Simulation summary

| Compound | Space group | System | Method | Remark | Result |
|---|---|---|---|---|---|
| OH-terminated β-Ga₂O₃(010) with 5.8 terminal and 5.8 bridging hydroxyls per nm² | - | O atom (in C2H6GaO; bonded to C and Ga, and to Ga of the surface; accepting an H bond from O) of the adsorbed product of the step O-GaMe2* + N2O → O-GaMe(OMe)* + N2 (earlier: GaMe3 binds at O-H and loses Me as CH4), coverage 0.73 per nm² | r²SCAN ΔSCF on r²SCAN+rVV10 geometries | its lab check passed, but had no case like this; the product may have lower forms | O 1s binding energy (referenced to the vacuum level of the adsorbate-free surface, calibrated to one measured line) 537.10 eV; O 1s core-level shift with respect to the substrate line 1.36 eV; initial-state contribution to the O 1s core-level shift relative to the substrate peak 0.81 eV; ΔBE_final(O 1s) vs. substrate peak 0.55 eV |
| the aqueous cleavage of the Zn-Te bond of Zn(OH)(H2O)2-TeH (a cluster model of ZnTe) by OH⁻ | - | 3 further explicit waters, etchant at 1 mol/L, hydrolysis | ωB97M-V/SMD//B3LYP-D4 | this method missed its lab check; includes the metal's uptake of water; the metal may hold too few waters | electronic energy of the reactant complex relative to the isolated reactants -113.6 kJ/mol; electronic energy of the transition state relative to the separated reactants (Zn-O forms and Zn-Te breaks) -75.6 kJ/mol; electronic energy of the exit-channel complex relative to the separated-reactant asymptote -79.0 kJ/mol |
| 5-atom Ta cluster adsorbed on Si(111) whose top Si atoms each carry one CH₃ | - | lowest form found, unreacted with the surface | rev-vdW-DF2 | the same calculation in r2SCAN+rVV10 missed its lab check; includes a change of depth between the clusters; rests on an intact structure that is metastable against reacting with the surface | ΔE of fission into supported clusters of size 3 and 2 7.47 eV |
| gas-phase ion-pair formation e⁻ + AlCl2(iPr-amd) → AlCl(iPr-amd)⁺ + Cl⁻ + e⁻ | - | iPr-amd: N,N'-diisopropylacetamidinato | r²SCAN-D4//ωB97X-D3(BJ) | not checked against measurements | thermochemical reaction threshold ΔE(0 K) 7.22 eV |
| vacant O site in amorphous In–Ga–Zn oxide (In:Ga:Zn = 2:3:1) | - | 174-atom sample no. 2, Fermi level at the conduction band minimum, against ½O2 | hybrid DFT (HSE06) | a learned potential made the glass; not checked against measurements; corrected for the glass's own relaxation | formation energy at the most stable site in charge state +2 1.76 eV |
| hafnium orthosilicate | I4₁/amd, #141 | complex formed by an interstitial H atom and La replacing Hf (Hᵢ–La_Hf), in its lowest form at each charge | DD-r²SCAN | not checked against measurements | (2+/+) charge transition level above the VBM 0.81 eV; rate of change with pressure of ET − EV for the (+2/+1) level -8 meV/GPa; pressure coefficient of EC − ε(+2/+1) 32 meV/GPa |
| the reaction Ru(CH3)Cp(CO)2* → Ru(CH3)(CO)2* + (Cp)* on Ru(0001) precovered with 7.5 NH per nm² | - | 1.59 nm² cell | rev-vdW-DF2 | the layer has a lower arrangement that the search missed; DFT didn't follow the whole path; an earlier saddle may be higher | TS Ru···C distance (bond cleavage) 3.27 Å; absolute value of the transition-state imaginary frequency, frozen slab 137 cm^-1; net QTAIM charge on the adsorbate in the transition state -1.14 e; zero-point energy correction to the forward activation energy -0.13 eV |
| Be-Ti co-doped wurtzite AlN with 12.5% Be and 12.5% Ti on the cation sites | - | stress-free, one quasi-random Al36Be6Ti6N48 cell, uniform polarization reversal through the layered hexagonal structure | HSE06 on r²SCAN+rVV10 geometries | not checked against measurements | ferroelectric switching barrier 146.2 meV per formula unit |
| acid hydrolysis of the Si–Br bond in Si(SiH₃)₃–Br (a cluster model of halogen-etched silicon) by H₃O⁺ in aqueous solution | - | 2 further explicit waters, etchant at 1 mol/L, associative path | LC-ωPBE-D3(BJ)/SMD//B3LYP-D4 | this method missed its lab check; rough, as its top isn't a saddle; probably too high, as the hydronium must stay beside the bond | ΔG‡ at 25 °C (maximum rise in G from the reactants or any prior minimum) 79.2 kJ/mol; log10 of the pseudo-first-order Eyring rate constant per bond in s⁻¹ at 25 °C and 1 mol/L etchant -1.1 |
| CH₃I on the θ-CuAl₂(101) surface terminated by Al and Cu | - | - | rev-vdW-DF2 | - | zero-point energy change on adsorption (ΔZPE) 0.01 eV; sum of net atomic Bader charges over the adsorbate -0.06 e; ΔΦ_ads at an area of 1.41 nm² per adsorbate -0.40 eV; maximum harmonic vibrational wavenumber of the adsorbate 3108 cm^-1 |
| bare rutile TiO2(110) | - | reaction Ti(tfac)4* + 4 H* (on O) → Ti vacancy holding 4 H + Ti(tfac)4(g) (tfac = trifluoroacetylacetonate) at a top Ti atom (originally bonded to 5 O), 1.15 nm² cell | RPBE//r²SCAN+rVV10 | not checked against measurements; crowded by its periodic images; sensitive to the slab's thickness | energy required for desorption of the etch product -2.17 eV |
| the reaction SiH4* → SiH3* + H* on Si-terminated NiSi2(111) precovered with 15.6 Ni per nm² | - | 1.15 nm² cell | rev-vdW-DF2 | this method missed its lab check on clean surfaces' barriers | forward barrier Ea,fwd, referenced to the adsorbed reactant 0.10 eV; reverse activation barrier from the separately adsorbed products 0.27 eV; TS energy vs. gas-phase reactant -1.48 eV |
| reaction 19 HfSi(s) + HfCp2Cl2(g) → 19/2 HfSi2(s) + 10 HfC(s) + 1/2 HfCl4(g) + 5 H2(g) | - | - | r²SCAN+rVV10//rev-vdW-DF2 | this method missed its lab check, putting depositions too far uphill | reaction energy from total electronic energies -4.81 eV; reaction free energy ΔG(T = 200 °C, pi = 1 bar for each gas) -8.77 eV; reaction free energy ΔG(T = 300 °C, pi = 1 bar for each gas) -9.28 eV; reaction free energy ΔG(T = 400 °C, pi = 1 bar for each gas) -9.82 eV |
| trimolybdenum silicide | Pm3̄n, #223 | freestanding 0.18 nm thick membrane with (100) surface orientation, made, 1 atomic layer, both faces Mo/Si-terminated | RPBE on rescaled r²SCAN geometries | partly reconstructed from the ideal cut; functionals differ widely on its moments | density of states at the Fermi level 0.195 states/(eV atom) |
| SiO₂ (amorphous, F coverage 4.1 nm⁻²) | - | etch step (*O)2SiF2 + H2O(g) → (*O)SiF2(OH) + *OH (H2O breaking the Si-O back bond; once the site has reacted with 1 HF), at the Si that starts bonded to F at 1.56, F at 1.57, O at 1.60 and O at 1.60 Å, whose 1.60 Å bond breaks, 1.45 nm² cell | HSE06-D3(BJ)//r²SCAN+rVV10 with a ωB97M-V cluster correction | not checked against measurements; one patch of a glass that a learned potential made; one site of one small amorphous model; the surface is metastable, as it has a lower form | binding energy of the reactant to the surface (negative if bound) -0.43 eV; reaction energy from separated reactants to product -0.36 eV |
| interstitial O near the interface of amorphous ZrO2 on amorphous Al2O3 | - | 5.5 Å into the amorphous Al2O3 from interface 1, bonded to 2 Al + 1 O at charge 0, bonded to 4 Al at charge -2 | hybrid DFT (HSE06) | one site in one model; this method missed its lab check | A_iso(17O) of the atom with the highest spin population, q = -1 -44.3 MHz |